Calculated properties

1. AgCsTe (P-6m2): PET-MAD-S 1.6 (machine-learned potential) modulus of rigidity (Hill average) 14.48 GPa, modulus of elasticity (Hill average) 36.70 GPa, stiffness matrix element C11 59.25 GPa, stiffness matrix element C12 28.15 GPa, stiffness matrix element C13 7.67 GPa, stiffness matrix element C33 41.68 GPa
2. Al2ScCu3O6 (C2/m): PET-OMAD-S (machine-learned potential) K0 165 GPa
3. ScCdAsSe (R3m): PBEsol me* 0.19 m0
4. ZrTi2NbN4 (R3m), on the lattice of ZrTi2VN4: HSE06 N(E) within ~0.2 eV of EF 0.315 states/eV per atom
5. CuWHf (P4/nmm): PBEsol (remark: without LO-TO splitting) highest-frequency Γ mode without LO–TO splitting 213 1/cm
6. AgCo2Ti3 (P4/mmm): optPBE-vdW magnetic moment per atom 0.35 μ_B/atom
7. Cu4P (I4/m): PBEsol formation energy per atom -0.01 eV per atom
8. Ga3SbAs2 (I-4m2): r2SCAN mass per unit volume 5.386 g/cm3, mean distance to the closest neighbouring atom 2.503 Å, a-axis lattice constant 4.124 Å, c-axis length 17.43 Å, average distance from the Sb site to its 4 nearest neighbors 2.605 Å
9. Pb2F2ClBr (P4mm): WC hole eff. mass (directional harmonic avg.) 1.173 m0
10. CdMgO2 (R-3m), (0001) biaxial strain, ε∥ = +2%, ε⊥ = 0: r2SCAN mean distance to the closest neighbouring atom 2.224 Å, minimum first-shell coordination distance d_min of O 2.176 Å, largest O–ligand distance in the first coordination shell 2.368 Å
11. Ru2RhTa (I-4m2): r2SCAN computed VBM–CBM gap 0.00 eV
12. CaAsS3 (R-3): SG4 me* 0.78 m0
13. AlGeSi6 (R3): PBEsol mass per unit volume 2.973 g/cm3, mean distance to the closest neighbouring atom 2.373 Å, a-axis lattice constant 9.652 Å, c-axis length 5.569 Å, average distance from the Al site to its 5 nearest neighbors 2.590 Å
14. NaAg2InCl6 (R3): LDA computed VBM–CBM gap 1.60 eV
15. Cd2SbAsS4Br2 (Cm): LDA cell volume per atom 22.5 A^3/atom
16. AlIn3N3As (Cm), using the In3AlN3P cell parameters: PET-OMat-S (machine-learned potential) (remark: without LO-TO splitting) highest-frequency Γ mode without LO–TO splitting 634 1/cm
17. Al2Ga2P3Sb (R3m): LDA cell volume per atom 21.8 A^3/atom
18. BaSiCl6 (Fm-3m): AM05 me* 0.53 m0
19. ZnLaPO (R-3m), under uniaxial strain of -4.5% in the [11-20] direction, other dimensions fixed: MACE-MPA-0 (machine-learned potential) wavenumber of the lowest-lying optical phonon at the Brillouin zone centre (negative if imaginary) 75.17 1/cm
20. Be3HgSe3Te (P3m1): PBEsol (remark: without LO-TO splitting) highest-frequency Γ mode without LO–TO splitting 537 1/cm
21. Sn3Ca2 (Immm): PBEsol N(E) within ~0.2 eV of EF 0.549 states/eV per atom, polarization-averaged intraband plasma energy 5.667 eV, direction-averaged ρλ 13.59 10⁻¹⁶ Ω m²
22. Co2ZrCa (P4/mmm), using the CaZrIr2 cell parameters: r2SCAN N(E) within ~0.2 eV of EF 0.722 states/eV per atom, spin polarization P close to the Fermi level -19.91 %, largest on-site spin moment 1.261 μ_B
23. Mo3AsP2 (R32): r2SCAN polycrystalline longitudinal sound velocity 7.096 km s⁻¹, transverse sound velocity vt of the polycrystalline aggregate 4.117 km s⁻¹, elastic-constant Debye temperature TD 551.5 K
24. ZnBa2AsSb (P21/m): evGW@r2SCAN computed VBM–CBM gap 1.02 eV
25. AgNi4Zr (F-43m), +1.2% (001) biaxial strain: PBEsol basal-plane ρe-ph at 300 K 13.97 μΩ·cm, c-axis ρe-ph at 300 K 13.39 μΩ·cm, λ 0.141, electron MFP at 300 K 9.378 nm
26. SnLa2CaC (P4/mmm): PET-MAD-S 1.6 (machine-learned potential) highest phonon frequency at q = 0 for the cell used in the calculation 410.5 1/cm
27. VHfCS (P-6m2): PBEsol wavenumber of the lowest-lying optical phonon at the Brillouin zone centre (negative if imaginary) 92.26 1/cm, basal-plane ρe-ph at 300 K 40.93 μΩ·cm, c-axis ρe-ph at 300 K 77.76 μΩ·cm, λ 0.656, electron MFP at 300 K 2.841 nm
28. AlInAgMg (Cm), using the MgAgInGa cell parameters: r2SCAN λ 0.315, electron MFP at 300 K 17.38 nm
29. In2AgAuPd (P3m1): r2SCAN N(E) within ~0.2 eV of EF 0.374 states/eV per atom
30. TaHfCSb (P63mc): PBEsol room-temperature resistivity 22.4 μΩ·cm
31. Pd2NiNb3Ti6 (Cmmm), shear strain of +1.12% between the [100] and [001] directions: BEEF-vdW N(E) within ~0.4 eV of EF 1.094 states/eV per atom, strain energy per atom 0.384 meV per atom, shear stress component 0.685 GPa
32. CuCNSe (P63mc): r2SCAN cell volume per atom 19.6 A^3/atom